hexagonal La2O3 [P-3m1], F on O's site next to Hf on La's site, in its lowest form at each charge
functional: r²SCAN
remark: not checked against measurements
relaxation volume for q = -1, E_F at the VBM: 0.2 Å^3
relaxation volume of the defect with charge -1, electron chemical potential at the CBM: -0.1 Å^3

4H-SiC, Si_C–Mg_Si center, in its lowest form at each charge
functional: r²SCAN
remark: not checked against measurements
relaxation volume for q = +3, E_F at the VBM: 11.1 Å^3
relaxation volume of the defect with charge +3, electron chemical potential at the CBM: 12.2 Å^3
slope of defect formation energy vs. (001) biaxial tensile strain, charge state +3, Fermi level at VBM: -359 meV/%
strain derivative of the defect formation energy for uniaxial stress along [100] (tensile strain positive), charge state +3, E_F at the VBM, minimum over defect orientations: -264 meV/%
upper limit over orientations of the formation energy vs. tensile strain slope, uniaxial stress along [100], charge +3, Fermi energy at the valence band edge: -84 meV/%

β-Ga2O3 [C2/m], Ca on Ga's site next to interstitial H, in its lowest form at each charge
functional: HSE
remark: not checked against measurements
relaxation volume for q = +1, E_F at the VBM: 14.1 Å^3
relaxation volume of the defect with charge +1, electron chemical potential at the CBM: 21.6 Å^3

ordered Hf₀.₅Zr₀.₅O₂ [Pc, no. 7], Ti_Hf–F_O center, an ordered alloy, in its lowest form at each charge
functional: r²SCAN
remark: not checked against measurements
relaxation volume for q = +1, E_F at the VBM: -3.6 Å^3
relaxation volume of the defect with charge +1, electron chemical potential at the CBM: -1.5 Å^3
slope of defect formation energy vs. (001) biaxial tensile strain, charge state +1, Fermi level at VBM: 59 meV/%
strain sensitivity of the charged-state formation energy at the VBM, q = +1, uniaxial tensile stress along [100], signed per unit tensile strain: -16 meV/%

monoclinic HfO2 [P21/c], Lu on Hf's site next to interstitial Cu, in its lowest form at each charge
functional: HSE
remark: not checked against measurements
relaxation volume of the defect with charge 0: 10.9 Å^3
biaxial strain coefficient of the formation energy, (001) plane, tensile strain positive, charge state q = 0: -201 meV/%
formation energy change per unit tensile strain under [100] uniaxial stress, defect charge 0: -70 meV/%

HfSiO₄ [I4₁/amd, no. 141], Ti_Hf–B_Si center, in its lowest form at each charge
functional: HSE
remark: the pair may not be bound; not checked against measurements
relaxation volume for q = -3, E_F at the VBM: 1.9 Å^3
relaxation volume of the defect with charge -3, electron chemical potential at the CBM: -9.9 Å^3

α-Al₂O₃ [R-3c, no. 167], V_O–La_Al center, in its lowest form at each charge
functional: HSE
remark: not checked against measurements
relaxation volume for q = +1, E_F at the VBM: 13.9 Å^3
relaxation volume of the defect with charge +1, electron chemical potential at the CBM: 22.1 Å^3

2H-AlN, Zr_Al–Zn_Al center, in its lowest form at each charge
functional: DD-r2SCAN
remark: not checked against measurements
relaxation volume for q = -1, E_F at the VBM: 13.4 Å^3
relaxation volume of the defect with charge -1, electron chemical potential at the CBM: 6.4 Å^3
slope of defect formation energy vs. (001) biaxial tensile strain, charge state -1, Fermi level at VBM: -495 meV/%
strain derivative of the defect formation energy for uniaxial stress along [100] (tensile strain positive), charge state -1, E_F at the VBM, minimum over defect orientations: -182 meV/%
upper limit over orientations of the formation energy vs. tensile strain slope, uniaxial stress along [100], charge -1, Fermi energy at the valence band edge: -165 meV/%

cubic GaAs, Te_As–Si_As center, in its lowest form at each charge
functional: HSE
relaxation volume of the defect with charge 0: 11.8 Å^3
lowest (most negative or least positive) strain derivative of the formation energy among defect orientations, (001) biaxial tension, q = 0: -62 meV/%
maximum dE_f/dε over defect orientations for biaxial tensile strain in the (001) plane, charge state 0: -60 meV/%
formation energy change per unit tensile strain under [110] uniaxial stress, defect charge 0: -30 meV/%